{"formula": "a-HfO2 slab with 6.7 surface OH per nm²", "case": "tetrakis(dimethylamido)hafnium adsorbed on a full inhibitor layer of isopropanol (bound by iPrOH + OH* → C3H7O* + H2O; 5.0 per nm²), A = 1.19 nm², P = 10 Pa", "xc": "transition-state theory on optB88-vdW//r²SCAN+rVV10", "remark": "not checked against measurements; one patch of a glass that a learned potential made; with estimated vibrations", "log₁₀ of the equilibrium fractional surface coverage of the undissociated molecule at 250 °C, reactions excluded": -6.5}
{"formula": "bare Mo(110)", "case": "MoCl5 adsorbed on a full inhibitor layer of butyltrihydroxysilane (bound by Si(nBu)(OH)3 → SiC4H11O3* + ½ H2; 5.2 per nm²), 1.54 nm² cell, gas at 10 Pa", "xc": "transition-state theory on r²SCAN+rVV10", "remark": "not checked against measurements; each molecule is taken to wait as the bound ion; the adsorbed precursor is ionized, so this holds only at about one per cell; the reference layer relaxed to a lower form; with estimated vibrations", "log₁₀ of the equilibrium fractional surface coverage of the undissociated molecule at 400 °C, reactions excluded": -1.0}
{"formula": "rutile SnO2(110) terminated by 4.7 terminal and 4.7 bridging OH groups per nm²", "case": "bis(ethylcyclopentadienyl)ruthenium adsorbed, A = 1.29 nm², P = 10 Pa", "xc": "transition-state theory on optB88-vdW//r²SCAN+rVV10", "remark": "not checked against measurements; an electron probably moves on adsorption; sensitive to the slab's thickness", "log₁₀ of the equilibrium fractional surface coverage of the undissociated molecule at 250 °C, reactions excluded": -2.9}
{"formula": "Ge(100)-(2×1) with two H per dimer, one on each dimer atom", "case": "SiHCl3 adsorbed, A = 1.28 nm², P = 10 Pa", "xc": "transition-state theory on HSE06-D3(BJ)//r²SCAN+rVV10", "remark": "not checked against measurements", "log₁₀ of the equilibrium fractional surface coverage of the undissociated molecule at 250 °C, reactions excluded": -8.3}
{"formula": "O-covered TiN(111) (1 ML O in the sites the next N layer would occupy), 1/3 of the O carrying H", "case": "H2 adsorbed on a full inhibitor layer of trimethoxy(propyl)silane (bound by Si(nPr)(OMe)3 + H* → SiC5H13O2* + CH4O; 1.8 per nm²), A = 1.62 nm², P = 10 Pa", "xc": "transition-state theory on r²SCAN+rVV10", "remark": "this method missed its lab check on layers' densities and losses", "log₁₀ of the equilibrium fractional surface coverage of the undissociated molecule at 250 °C, reactions excluded": -7.5}
{"formula": "clean tungsten (110) surface", "case": "HfCl4 adsorbed on a full inhibitor layer of benzenethiol (bound by PhSH → C6H5S* + ½ H2; 2.0 per nm²), A = 1.48 nm², P = 10 Pa", "xc": "transition-state theory on optB88-vdW//r²SCAN+rVV10", "remark": "not checked against measurements; with estimated vibrations", "log₁₀ of the equilibrium fractional surface coverage of the undissociated molecule at 250 °C, reactions excluded": -7.3}
{"formula": "clean ruthenium (0001) surface", "case": "bis(ethylcyclopentadienyl)ruthenium adsorbed on a full inhibitor layer of phenol (bound by phenol → C6H5O* + ½ H2; 2.5 per nm²), less one molecule per cell,, A = 1.57 nm², P = 10 Pa", "xc": "transition-state theory on rev-vdW-DF2//r²SCAN+rVV10", "remark": "not checked against measurements; with estimated vibrations", "log₁₀ of the equilibrium fractional surface coverage of the undissociated molecule at 250 °C, reactions excluded": -6.7}
{"formula": "amorphous WO3 with 4.1 OH per nm² (a model of tungsten's native oxide), carrying the product of O-H* + RuCpEt(CO)2 → O-Ru(C5H5)(CO)2* + C2H6", "case": "H2 adsorbed, 1.46 nm² cell, gas at 10 Pa", "xc": "transition-state theory on ωB97M-V//r²SCAN+rVV10", "remark": "not checked against measurements; one patch of a glass that a learned potential made; the precursor's own reaction is doubtful", "log₁₀ of the equilibrium fractional surface coverage of the undissociated molecule at 250 °C, reactions excluded": -8.1}